Calculated properties

formula  space group  case  method  remark  result
Si-Si cleavage reaction between F⁻(aq) and the SiF₃-SiH₂OH cluster model of silicon  -  with 3 extra explicit water molecules and 1 M etchant, via an associative route  r²SCAN-D4/SMD//B3LYP-D4  this method missed its lab check  G(reactant complex) − G(separated reactants) at 25 °C -0.9 kJ mol⁻¹; Gibbs energy of activation Δ‡G for TS1 measured from the isolated reactants (formation of the Si-F bond, 25 °C) 0.6 kJ mol⁻¹; free energy of intermediate 1 (adduct) at 25 °C with respect to the separated reactants -34.9 kJ mol⁻¹; Gibbs energy of the second transition state relative to the separated reactants (Si-O forms, Si-Si breaks and H transfer, 25 °C) 52.3 kJ/mol; second-intermediate free energy referenced to the free reactants (bond broken, entering group bonded to the centre, 25 °C) 22.0 kJ mol⁻¹; Gibbs free energy of TS3 (4 H transfers) relative to the separated reactants at 25 °C 21.4 kJ mol⁻¹
Ga-Zn-O in the amorphous phase (Ga:Zn at. ratio 1:1)  -  Ga atom (with a share of the trapped electrons; neighbours O at 1.89, 1.89 and 1.90 Å; nearest metal Zn at 2.51 Å; 3.22 Å from the defect) at interstitial H (charge -1; as a hydroxyl; nearest metals Zn at 2.5 Å, Ga at 2.5 Å, Zn at 2.5 Å, Ga at 2.6 Å and Ga at 3.0 Å)  LAK ΔSCF on r²SCAN geometries  not checked against measurements; a learned potential made the glass; metals trap two of the electrons; includes a lasting rearrangement of the glass; without the cell's charged background, about 0.2 eV higher per unit of positive charge  ΔBE(Ga 2p) relative to the Ga mean in the defect-free film -0.98 eV
amorphous Ta₂O₅ capacitor with TiN(001) electrodes and 5.2 excess O atoms per nm²  -  N atom (bonded to 4 Ti at 1.95 to 2.04 Å; 2.8 Å from the defect's centre; in the electrode's outer plane) at interstitial O (1.8 Å into the amorphous Ta2O5 from the electrode's outer plane) in a stack  LAK ΔSCF on r²SCAN geometries  atoms' shifts narrowly missed their lab check; one small model of the interface; includes a wider rearrangement of the stack; atoms move off their sites  Fermi-level-referenced N 1s binding energy (calibrated with one measured line) 395.78 eV; N 1s XPS peak shift on the binding-energy scale, measured from the mean position inside the defect-free electrode -1.43 eV
OH-containing Ge_3≡Ge dangling-bond site near the GeO₂/Ge(001) interface  -  Ge side of interface 2, d = 1.5 Å  HSE06 hybrid DFT  one site in one model; shallow levels aren't counted; a lower structure may be missing  charge state stable for all Fermi levels in the Ge band gap 0.00 e
gaseous GeF(hmds)  -  name: (bis(trimethylsilyl)amido)fluorogermanium  binary-encounter-Bethe (BEB) theory on Hartree-Fock orbitals with an ωB97M-V threshold  not checked against measurements  ionization rate constant Kiz for Maxwellian electrons at Te = 2 eV 5.4e-16 m³/s; ionization rate constant Kiz for Maxwellian electrons at Te = 3 eV 4.7e-15 m³/s; ionization rate constant Kiz for Maxwellian electrons at Te = 5 eV 3.4e-14 m³/s; ionization rate constant Kiz for Maxwellian electrons at Te = 10 eV 1.9e-13 m³/s
clean AlN(101̄0) surface  -  ordered monolayer of the thiol C11H22S (R-SH → RS* + H*, R = undec-10-enyl, H* on a surface anion), surface density 4.32 molecules per nm², 2 in each cell  rev-vdW-DF2  -  no. of gauche bonds in tails 0 per cell; number of adsorbate–surface bonds averaged over the molecules 1.5 per molecule; avg. bond length, adsorbate S to substrate Al 2.39 angstrom
clean GaN(101̄0)  -  C atom (in CH3; bonded to 3 H, and to Ga of the surface) of reacted Pt(MeCp)Me3 (split into C8H13Pt (on Ga and N) and CH3 (on Ga)), surface concentration Γ = 1.01 nm⁻²  r²SCAN on r²SCAN+rVV10 geometries  other products may be lower  Bader effective charge of carbon in the ground state -0.45 e; final-state Bader charge of C, including the core-hole charge -1.22 e; extra electrons in the adsorbate's Bader volumes with the core hole relative to the ground state (overestimate of charge transfer) 0.34
rutile GeO₂  P4₂/mnm, no. 136  Ir_{Ge}, spin state with total moment 1 μB for defect charge 0 and 0 μB for defect charge -1  HISS  such values missed their lab check  Eem for electron capture at q = 0 (vertical, if radiative) 0.92 eV; vertical excitation energy from the defect level to the CBM, initial charge state -1 2.56 eV; vertical luminescence energy for valence-band hole capture, initial defect charge -1 2.48 eV; vertical absorption energy for exciting a valence band electron to the defect at charge 0 4.11 eV
splitting of surface-bound Ta(CH₃O)₅(NH₂) into surface-bound Ta(CH₃O)₅ and NH₂ on the nitrogen-terminated (101̄1) face of the epsilon phase of TaN  -  -  rev-vdW-DF2  this method puts whole depositions too far uphill  ΔE of reaction with adsorbates at infinite separation -2.05 eV
Si  -  S_{Si}-Hᵢ pair, charge 0, spin 1/2, about C3v symmetry, nucleus: Si with 1 H at 1.52 Å and 3 Si at 2.33 Å, 4.53 Å from the atom with the most spin  r²SCAN on HSE06 geometries  the cell is far too small for this state  ∫(ρ↑ − ρ↓) dV over the atom's Voronoi cell 0.006 electrons
amorphous oxide with a metal composition of In:Ga:Zn = 2:3:1  -  O atom (bonded to 1 In, 2 Ga and 1 Zn; to 1 In, 1 Ga and 1 Zn without the defect; 3.16 Å from the defect) at interstitial H (charge -1; as a hydroxyl; nearest metals Ga at 2.4 Å, Zn at 2.6 Å, In at 2.8 Å, Ga at 3.0 Å and Ga at 3.1 Å)  r2SCAN meta-GGA  not checked against measurements; a learned potential made the glass; metals trap two of the electrons, and in HSE06 such forms are almost never as stable as charge +1; includes a lasting rearrangement of the glass; without the cell's charged background, about 0.2 eV higher per unit of positive charge; with the core hole its sign may differ  initial-state chemical shift of the O 1s binding energy from its mean in the defect-free film 0.05 eV; initial-state O 1s core-level binding energy shift relative to the same atom in the defect-free structure -0.14 eV
amorphous oxide with a metal composition of In:Ga:Zn = 3:1:1  -  42 In atoms, melt-quench model no. 6, without defects  LAK on r²SCAN geometries  such values missed their lab check, which had only other elements; a learned potential made the glass  average magnitude of the ¹¹⁵In quadrupole coupling constant C_Q over all In atoms 203 MHz; ⟨abs(C_Q)⟩ of ¹¹⁵In over the 18 sites with 5 In–O bonds each 231 MHz; ⟨abs(C_Q)⟩ of ¹¹⁵In over the 23 sites with 6 In–O bonds each 177 MHz